DFT results

compound & space group & functional & volume per atom [A^3/atom] \\
\hline
Co$_6$Hf$_4$InMg$_3$ & Pm & HSE06 & 16 \\
BeCP$_2$ & I$\bar{4}$2d & PBEsol & 19 \\